Calculated properties

PdNb (P4/mmm)
functional: HSE06
electronic density of states near the Fermi level (within about 0.2 eV): 0.596 states/eV per atom
Fermi-surface average of vF: 7.299 10⁵ m/s

Ga9Ag3Sr (P-1), V_{Ga}⁰ (5-fold site), periodic cell with 26 atoms
functional: r2SCAN
remark: doubtful: a label or description may not fit the structure that was computed
electronic density of states near the Fermi level (within about 0.4 eV): 0.316 states/eV per atom

Zn2CuAg12 (Immm)
functional: r2SCAN+rVV10
remark: doubtful: it includes the strain energy of another functional's geometry
enthalpy of mixing ΔH_mix from the Immm end members CuAg4 and ZnAg4: -2.621 meV/atom

ZnKP (P-6m2), Hg_{Zn}, 7.14% Hg-doped
functional: HSE06
calculated maximum bandgap in the neighbourhood of the Fermi energy: 1.399 eV
calculated occupied-unoccupied gap: 1.399 eV

Ag3SrSe3 (R-3), Au_{Ag}, 1 out of 12
functional: PET-OMat-S (machine-learned potential)
substitutional energy: 0.29 eV

Zr3CoAl3Sn2 (P-62m), (10-10) surface, 18.1 Å film
functional: HSEsol
calculated band gap: 0.00 eV

NbTi3Si2 (Fmm2)
functional: PBEsol
V/N: 15.3 Å³/atom

SnHfS2Te2 (P-3m1), H_{i}⁰, periodic cell with 24 atoms
functional: OFR2
electronic density of states near the Fermi level (within about 0.4 eV): 0.256 states/eV per atom